First-principles data

With rev-vdW-DF2, we obtain for the surface reaction H₂* + Cl* ⟶ HCl* + H* over mixed Al–Rh-terminated RhAl(110) with 6.9 nm⁻² of preadsorbed Cl (1.01 nm² surface supercell) a H-H distance in the transition state (breaking bond) of 1.28 Å, a H-Cl distance in the transition state (forming bond) of 1.45 Å, a magnitude of the transition state's imaginary frequency (rigid slab) of 222 cm-1, a net Bader charge on the adsorbate in the transition state of -0.36 e and a zero-point correction to the forward barrier of -0.09 eV.